First-principles data

the gas-phase ligand-exchange reaction Co(CH$_2$CHCH$_2$)(CO)$_3$ + Al(CH$_3$)$_2$Cl → CoCl(CO)$_3$ + Al(CH$_2$CHCH$_2$)(CH$_3$)$_2$ was studied in collision-limit rate theory on r2SCAN-D4//ωB97X-D3(BJ) (remark: not checked against measurements; no saddle was found, and the real rate may be far lower; needs a change of spin, so may be far slower), where its log₁₀ k$_∞$ at 100 °C (upper limit, triplet PES, k$_∞$ in cm³ molec⁻¹ s⁻¹) equals -28.1, its log₁₀ k$_∞$ at 200 °C (upper limit, triplet PES, k$_∞$ in cm³ molec⁻¹ s⁻¹) equals -23.6, its log₁₀ k$_∞$ at 300 °C (upper limit, triplet PES, k$_∞$ in cm³ molec⁻¹ s⁻¹) equals -20.7 and its log₁₀ k$_∞$ at 400 °C (upper limit, triplet PES, k$_∞$ in cm³ molec⁻¹ s⁻¹) equals -18.7.
the gas-phase ligand-exchange reaction CoCl$_2$ + Al(CH$_3$)$_3$ → Co(CH$_3$)Cl + Al(CH$_3$)$_2$Cl was studied in collision-limit rate theory on r2SCAN-D4//ωB97X-D3(BJ) (remark: not checked against measurements; no saddle was found, and the real rate may be far lower; the pair may be trapped as a complex), where its log10 k$_∞$ at 100 °C (upper limit, k$_∞$ in cm³ molecule⁻¹ s⁻¹) equals -9.5, its log10 k$_∞$ at 200 °C (upper limit, k$_∞$ in cm³ molecule⁻¹ s⁻¹) equals -9.5, its log10 k$_∞$ at 300 °C (upper limit, k$_∞$ in cm³ molecule⁻¹ s⁻¹) equals -9.4 and its log10 k$_∞$ at 400 °C (upper limit, k$_∞$ in cm³ molecule⁻¹ s⁻¹) equals -9.4.
Within collision-limit rate theory on CCSD(T)//ωB97X-D3(BJ), the gas-phase ligand-exchange reaction HfI$_4$ + BH$_3$ → HfHI$_3$ + BH$_2$I (remark: not checked against measurements; no saddle was found, and the real rate may be far lower) is found to have a log10 k$_∞$ at 100 °C (upper limit, k$_∞$ in cm³ molecule⁻¹ s⁻¹) of -24.4, a log10 k$_∞$ at 200 °C (upper limit, k$_∞$ in cm³ molecule⁻¹ s⁻¹) of -20.8, a log10 k$_∞$ at 300 °C (upper limit, k$_∞$ in cm³ molecule⁻¹ s⁻¹) of -18.3 and a log10 k$_∞$ at 400 °C (upper limit, k$_∞$ in cm³ molecule⁻¹ s⁻¹) of -16.6.
Within collision-limit rate theory on CCSD(T)//ωB97X-D3(BJ), the protolytic elimination of HBr from ScBr$_3$ + HCl to form ScBr$_2$Cl in the gas phase (remark: the same calculation in ωB97M-V missed its lab check on rates; no saddle was found, and the real rate may be far lower) is found to have a log10 k$_∞$ at 100 °C (upper limit, k$_∞$ in cm³ molecule⁻¹ s⁻¹) of -9.7, a log10 k$_∞$ at 200 °C (upper limit, k$_∞$ in cm³ molecule⁻¹ s⁻¹) of -9.6, a log10 k$_∞$ at 300 °C (upper limit, k$_∞$ in cm³ molecule⁻¹ s⁻¹) of -9.5 and a log10 k$_∞$ at 400 °C (upper limit, k$_∞$ in cm³ molecule⁻¹ s⁻¹) of -9.5.